Simulation summary

Si dangling bond (backed by three Si) with N in place of the Si near the interface of SiO2 on Si0.75Ge0.25(001) strained to Si, at a depth of 0.8 Å in the Si₀.₇₅Ge₀.₂₅ from interface 2 / HSE06 hybrid DFT (remark: one site in one model; one charge is only metastable; this method missed its lab check) / Et − Ev (0/-1), Si₀.₇₅Ge₀.₂₅: 1.09 eV / Et − Ev (-1/-2), Si₀.₇₅Ge₀.₂₅: 1.44 eV